Task: estimate the RPBE on rescaled r2SCAN geometries result for a Cl$_\text{i}$ center in Mo$_3$Si (Pm-3n, No. 223) (p(Cl$_2$) = 1 bar, compound formation neglected) (remark: not checked against measurements).
Answer: base-10 logarithm of the solid solubility of chlorine at 100 °C in atoms per matrix atom -107.1, base-10 logarithm of the solid solubility of chlorine at 400 °C in atoms per matrix atom -61.4 and base-10 logarithm of the solid solubility of chlorine at 800 °C in atoms per matrix atom -40.1